{"formula": "In4WO5", "sg": "P21/c", "xc": "r²SCAN+rVV10", "V/N [Å3/atom]": 16.0}
{"formula": "calcium titanium selenide Ca2TiSe4", "sg": "#12", "xc": "r2SCAN meta-GGA", "E_f [eV/atom]": -1.71}
{"formula": "tungsten cobalt iridium boride WCo5Ir2B2", "sg": "#12", "xc": "r2SCAN meta-GGA", "remark": "the magnetic order is undecided", "largest site-resolved magnetic moment [Bohr magnetons]": 2.09, "magnetisation μ0M [T]": 0.80, "abs((N_↑ − N_↓)/(N_↑ + N_↓)) at EF [%]": 50, "energy gain of the FM state over the most stable alternative spin configuration [meV per magnetic atom]": 1}
{"formula": "YGaO2", "sg": "R-3m", "xc": "r2SCAN meta-GGA", "E_f [eV/atom]": -2.38}